Task: estimate the HSE06 result for H_i in a-InGaZnO4 (quench rate 3 K/ps) (168-atom cell, configuration 3) (remark: a learned potential made the glass; the activation energy is too high, to judge by measurements).
Answer: migration energy for long-range transport measured from the global-minimum site, charge state +1 1.12 eV

Task: estimate the r2SCAN result for O-vacancy defect in a-In-Ga-Zn-O of metal composition In:Ga:Zn = 4:1:1 (atomic) (174-atom cell, configuration 4) (remark: a learned potential made the glass; not checked against measurements; corrected for the glass's own relaxation).
Answer: migration energy for long-range transport measured from the global-minimum site, charge state +2 1.29 eV

Q: What does HSE06 (relaxed in HSE06) give for interstitial H in amorphous In-Ga-Zn-O with an In:Ga:Zn atomic ratio of 4:2:3 (168-atom cell, configuration 4) (remark: a learned potential made the glass; the activation energy is too high, to judge by measurements)?
A: The migration energy for long-range transport measured from the global-minimum site, charge state +1 is 1.74 eV.

Q: What does HISS give for an O vacancy in amorphous Ga-Zn oxide (Ga:Zn = 5:1) (174-atom sample no. 8) (remark: a learned potential made the glass; not checked against measurements)?
A: The migration energy for long-range transport measured from the global-minimum site, charge state +2 is 1.86 eV.

Q: What does r2SCAN give for V_O defect in amorphous In-Ga oxide, In/Ga = 1/5 (180-atom cell, configuration 4) (remark: a learned potential made the glass; not checked against measurements; corrected for the glass's own relaxation)?
A: The migration energy for long-range transport measured from the global-minimum site, charge state +2 is 1.15 eV.

Q: What does DD-PBE0 give for H interstitial in amorphous In-Ga-O (In:Ga = 1:2) (180-atom cell, configuration 5) (remark: a learned potential made the glass; the activation energy is too high, to judge by measurements)?
A: The migration energy for long-range transport measured from the global-minimum site, charge state +1 is 1.40 eV.

Task: estimate the HISS result for V_O defect in amorphous In-Ga oxide, In/Ga = 3/1 (180-atom cell, configuration 1) (remark: a learned potential made the glass; not checked against measurements).
Answer: migration energy for long-range transport measured from the global-minimum site, charge state +2 1.49 eV

Task: estimate the DD-PBE0 result for an O vacancy in amorphous In-Ga-Zn oxide (In:Ga:Zn = 5:1:6) (162-atom sample no. 3) (remark: a learned potential made the glass; not checked against measurements; the highest saddle's energy is only estimated; corrected for the glass's own relaxation).
Answer: migration energy for long-range transport measured from the global-minimum site, charge state +2 1.43 eV

Task: estimate the DD-PBE0 result for interstitial H in amorphous In-Ga-Zn-O with an In:Ga:Zn atomic ratio of 2:3:1 (174-atom cell, configuration 7) (remark: a learned potential made the glass; the activation energy is too high, to judge by measurements).
Answer: migration energy for long-range transport measured from the global-minimum site, charge state +1 1.47 eV